r2SCAN with HSE06 band edges run on HfO2–crystalline Ti3Au interface, with 4.5 O/nm² at the interface (remark: a learned potential made the glass; doubtful) finished: hole injection barrier = 4.286 eV
r²SCAN run on ZrO2–crystalline Ti3HfC4 interface, with 4.5 O/nm² at the interface (remark: a learned potential made the glass) finished: Φm of the separated electrode = 5.095 eV
r2SCAN+rVV10 run on Pt (111) on a Ni (111) substrate finished: work of separation W_sep = 4.41 J/m², shortest nearest-neighbor distance across the interface = 2.39 Å, Φ(film) − Φ(substrate) = 0.81 eV
r2SCAN+rVV10 run on Fm-3m LaS(100) on F-43m NbRuSb(110) (remark: this method failed a lab check: work of separation) finished: work of separation W_sep = 1.84 J/m²
HSE06+SOC run on Ge0.8125Si0.1875/Sn0.03125Ge0.96875 heterostructure on Ge(001) finished: conduction band offset (second layer relative to the first layer) = -0.025 eV, valence band offset (first layer relative to the second layer) = -0.185 eV, calculated band gap of the first layer = 0.824 eV, calculated band gap of the second layer = 0.614 eV
r²SCAN run on WNi4/β-Ga2O3 (-201) interface finished: interface energy per unit area = 2.09 J/m²
r2SCAN+rVV10 with HSE06 band edges run on F-43m HoAuSn(110) on R-3m Ba3V2O8(01-12) (remark: 4f levels left out) finished: valence band offset (film relative to the substrate) = 4.56 eV, conduction band offset (film relative to the substrate) = -0.75 eV
r2SCAN+rVV10 run on V (110) on a t-HfO2 (100) substrate finished: shortest nearest-neighbor distance across the interface = 1.94 Å, potential step due to the interface dipole = 2.98 eV
r2SCAN+rVV10 run on Fd-3m ZnGa2O4(100) on Fd-3m Si(100) finished: work of separation W_sep = 2.39 J/m², shortest nearest-neighbor distance across the interface = 1.66 Å, potential step due to the interface dipole = 1.09 eV
r2SCAN with hybrid band edges run on 4H-SiC channel with a B0.5Si0.5O0.7N0.7 dielectric (remark: a learned potential made the glass) finished: valence-edge offset (barrier for holes) = 0.742 eV
r2SCAN+rVV10 run on AlInP2 (001) [zincblende (100)] on a K2MgH4 (001) substrate finished: work of separation W_sep = 0.65 J/m², shortest nearest-neighbor distance across the interface = 2.03 Å, potential step due to the interface dipole = 2.36 eV
r²SCAN run on CoSi2 on Si(001), with segregated Te finished: interface energy per unit area = 1.28 J/m²
r2SCAN+rVV10 run on Sc (0001)/ML BiOBr junction finished: work per unit area to rigidly separate the interface = 1.301 J/m², interfacial separation d_int = 2.239 Å, work function Φ of the contact = 3.864 eV, sheet-induced vacuum level shift = 0.291 eV
r2SCAN+rVV10 run on P4/mmm PdHg(110) on R-3m Sb2Te2Se(0001) finished: shortest nearest-neighbor distance across the interface = 2.76 Å, potential step due to the interface dipole = 0.32 eV
r²SCAN run on NiSi2/Si (110) interface, with In segregated at the interface finished: interface energy per unit area = 0.94 J/m²
r2SCAN+rVV10 with HSE06 band edges run on SrS2 (112)/BaZrO3 (110) interface finished: valence band offset (film relative to the substrate) = 3.04 eV, conduction band offset (film relative to the substrate) = 0.73 eV
r2SCAN+rVV10 run on Te (10-10) on a NaTmS2 (10-14) substrate finished: work of separation W_sep = 0.32 J/m², shortest nearest-neighbor distance across the interface = 3.13 Å, potential step due to the interface dipole = 0.07 eV
r2SCAN+rVV10 with HSE06 band edges run on GeSb2Te4 (0001)/SrSiO3 (10-1) interface finished: valence band offset (film relative to the substrate) = 3.50 eV
r2SCAN with HSE06 band edges run on Al2O3–crystalline W3Cr interface, with 7 O/nm² at the interface (remark: a learned potential made the glass; doubtful) finished: hole injection barrier = 3.719 eV
r2SCAN+rVV10 run on HoTl (111) on a Rh (111) substrate finished: work of separation W_sep = 3.87 J/m², shortest nearest-neighbor distance across the interface = 2.60 Å, Φ(film) − Φ(substrate) = -2.20 eV
HSE06+SOC run on Ga0.5Al0.5As/Ga0.9375Al0.0625As heterostructure on GaAs(001) finished: conduction band offset (second layer relative to the first layer) = -0.329 eV, valence band offset (first layer relative to the second layer) = -0.253 eV, calculated band gap of the first layer = 1.956 eV, calculated band gap of the second layer = 1.373 eV
r2SCAN+rVV10 run on CuBr (110)/Si3Ge (112) [diamond structure (110)] interface (remark: not checked against measurements) finished: valence band offset (film relative to the substrate) = -0.04 eV, conduction band offset (film relative to the substrate) = 0.38 eV
r2SCAN+rVV10 with HSE06 band edges run on SiO2 (101) [P41212]/SeO2 (100) interface finished: valence band offset (film relative to the substrate) = -1.41 eV, conduction band offset (film relative to the substrate) = 1.13 eV
HSE06+SOC run on GaSb0.1875As0.8125/Al0.125Ga0.875As0.875Sb0.125 heterostructure on In0.125Al0.875As(001) finished: conduction band offset (second layer relative to the first layer) = 0.096 eV, valence band offset (first layer relative to the second layer) = 0.140 eV, calculated band gap of the first layer = 0.948 eV, calculated band gap of the second layer = 1.184 eV
r2SCAN+rVV10 run on R-3m PdCoO2(01-12) on C2/c Y2GeO5(10-1) finished: shortest nearest-neighbor distance across the interface = 1.92 Å, potential step due to the interface dipole = 0.23 eV
r2SCAN+rVV10 with HSE06 band edges run on Pna21 ZnCl2(010) on P-4m2 AlGaAs2(001) [zincblende (100)] finished: valence band offset (film relative to the substrate) = -2.88 eV, conduction band offset (film relative to the substrate) = 0.93 eV
r2SCAN+rVV10 run on AlInP2 (100) [zincblende (110)] on a CaMg2Sb2 (0001) substrate finished: work of separation W_sep = 0.88 J/m², shortest nearest-neighbor distance across the interface = 2.49 Å, potential step due to the interface dipole = 1.04 eV
r2SCAN+rVV10 run on Pd (111) on a HgCdO2 (100) substrate (remark: this method failed a lab check: work of separation) finished: work of separation W_sep = 1.53 J/m²
r²SCAN run on HfO2–largely disordered HfPt interface, with 7 O/nm² at the interface (remark: a learned potential made the glass; this method failed its lab check) finished: effective work function (EWF) = 3.968 eV
r²SCAN run on Al2O3–Pb3Ta interface (remark: a learned potential made the glass) finished: Φm of the separated electrode = 3.918 eV, unrelaxed Wad = 0.271 J/m²
HSE06 run on F-43m CuBr(110) on I-42d CuGaSe2(110) (remark: not checked against measurements) finished: valence band offset (film relative to the substrate) = -0.15 eV, conduction band offset (film relative to the substrate) = 0.66 eV
r2SCAN+rVV10 with HSE06 band edges run on Na2Te (111) contacted by Ti (0001) (remark: this method failed a lab check: a barrier's change between two metals on one substrate) finished: electron injection barrier = -0.22 eV, hole injection barrier = 2.94 eV